Simulation summary

H-terminated Si0.5Ge0.5(100)-(2×1), one H per dimer atom, with added O at 13.1 nm⁻², recoil ejection of OH from the surface, OH with 1 O-Si bond to the surface given 7.268 eV of translational energy straight out along the normal, its O starting 0.26 Å under the highest atom, single run in a 1.22 nm² cell at 0 K by r2SCAN molecular dynamics -> largest force drawing OH back toward the surface 4.79 eV/Å, height gain of the OH at peak restoring force 0.45 Å, polar emission angle of OH on clearing the surface 19 °, lateral KE of the ejected OH as it comes clear 0.09 eV, rotation-vibration kinetic energy of the OH fragment as it breaks free of the surface 0.01 eV, total kinetic energy of the slab atoms at the moment the OH comes clear 0.31 eV